First-principles data

At the transition-state theory on CCSD(T)//PBE0-D3(BJ) level, the gas-phase reaction WOCl4 + H2 → W(O)HCl3 + HCl (remark: not checked against measurements) shows a lg(k′/s⁻¹) at 200 °C and 100 Pa coreactant partial pressure, pseudo-first-order of -13.0, a lg(k′/s⁻¹) at 300 °C and 100 Pa coreactant partial pressure, pseudo-first-order of -10.0 and a lg(k′/s⁻¹) at 400 °C and 100 Pa coreactant partial pressure, pseudo-first-order of -7.9.
According to transition-state theory on PBE0-D3(BJ), the gas-phase reaction Ti(NMe2)4 + H2O → Ti(NMe2)3(OH) + HNMe2 (remark: not checked against measurements; the barrier from the reactants' complex may be much higher) has a lg(k′/s⁻¹) at 200 °C and 100 Pa coreactant partial pressure, pseudo-first-order of 1.6, a lg(k′/s⁻¹) at 300 °C and 100 Pa coreactant partial pressure, pseudo-first-order of 1.7 and a lg(k′/s⁻¹) at 400 °C and 100 Pa coreactant partial pressure, pseudo-first-order of 1.8.
According to transition-state theory on ωB97M(2)//PBE0-D3(BJ), the gas-phase reaction TaH5 + HF → TaH4F + H2 (remark: not checked against measurements; the reactants first form a complex; the barrier from the reactants' complex may be much higher) has a lg(k′/s⁻¹) at 300 °C and 100 Pa coreactant partial pressure, pseudo-first-order of 6.7 and a lg(k′/s⁻¹) at 400 °C and 100 Pa coreactant partial pressure, pseudo-first-order of 6.2.
According to transition-state theory on ωB97M-V//PBE0-D3(BJ), the gas-phase reaction Ru(EtCp)Me(CO)2 + SiH4 → Ru(EtCp)H(CO)2 + SiH3Me (remark: not checked against measurements; oxidative addition wasn't searched) has a lg(k′/s⁻¹) at 200 °C and 100 Pa coreactant partial pressure, pseudo-first-order of -22.2, a lg(k′/s⁻¹) at 300 °C and 100 Pa coreactant partial pressure, pseudo-first-order of -17.9 and a lg(k′/s⁻¹) at 400 °C and 100 Pa coreactant partial pressure, pseudo-first-order of -14.9.